Calculated properties

## orthorhombic CSi₂Sn (100) in Fmm2, 12.8 Å thick layer
vdW-DF2 results
remark: doubtful: it includes the strain energy of another functional's geometry
γ_surf: 0.77 J/m²

## orthorhombic BeSe₂Zn in Pmn2₁
hybrid DFT (HSE06) results
calculated lowest direct bandgap: 3.344 eV

## GaMgRu, (110) film, ~14 Å thick, outermost Ga replaced by Sn
optB88-vdW results
DOS within ~0.2 eV of EF: 0.742 states/eV per atom

## orthorhombic Co₅Ga₆ in Immm
DFT (r2SCAN) results
lattice parameter a: 4.016 Å
b: 5.576 Å
c: 12.04 Å
mass density: 8.786 g cm⁻³
average nearest-neighbor distance ⟨dNN⟩: 2.431 Å
Ga–neighbour distance averaged over the 12 closest atoms: 2.615 Å

## RhCu3Pd2 in P4/mmm
DFT (PBEsol) results
remark: doubtful
DOS within ~0.4 eV of EF: 1.089 states/eV per atom
degree of spin polarisation around EF: -6.26 %

## monoclinic NbS₄W in Cm
r2SCAN+D3(BJ) results
average interlayer spacing: 6.033 Å

## Ti2Co, (001) film, about 10 Å thick ({100} on the underlying cubic axes), with Zr for the outermost Ti
PBEsol+SOC results
magnetic moment: 0.54 Bohr magnetons per atom

## S₄TeZr, Te(Zr) (q = 0) in a sheet, calculated in a cell of 36 atoms
HISS results
electron affinity χ: 4.75 eV

## C15 Co₂Zr in Fd3̄m, Vac(Co) (q = 0), calculated in a cell of 24 atoms
DFT-LDA results
DOS within ~0.4 eV of EF: 1.310 states/eV per atom

## α-Sr2VO4 in I4/mmm, (100) surface, 5.7 Å film
HSE12s results
DOS within ~0.2 eV of EF: 0.065 states/eV per atom
degree of spin polarisation around EF: 100 %
largest on-site spin moment: 1.265 Bohr magnetons

## cubic CuInSn (110) in F4̄3m, 4.5 Å thick layer
DFT (PBEsol) results
workfunction: 4.28 eV

## SnHg3S4 in P-43m
hybrid DFT (HSE06) results
formation energy: -0.19 eV atom⁻¹

## orthorhombic Hg₃STe₂ (100) in Imm2, 11.2 Å thick layer
hybrid DFT (HSE06) results
calculated electronic band gap: 1.10 eV

## tetragonal Co₃Ga₂Zn in P4/mmm, Al(Co) (next to 8 Ga), 1-in-12 replacement
DFT (PBEsol) results
lattice parameter a: 2.886 Å
c: 8.435 Å
mean distance between the dopant and its 8 nearest neighbours: 2.599 Å
relative change in mean atomic volume: 2.863 %

## tetragonal MnPd₁₄W in P4/mmm, Vac(Pd) (q = 0) (site 2 of 5), calculated in a cell of 32 atoms
hybrid DFT (HSE06) results
DOS within ~0.4 eV of EF: 0.636 states/eV per atom
degree of spin polarisation around EF: -25.28 %
total spin magnetic moment of the cell: 10.4 Bohr magnetons
largest on-site spin moment: 4.448 Bohr magnetons

## monoclinic AuLiP₂ in C2/m
DFT (r2SCAN) results
closest atom–atom distance: 2.229 Å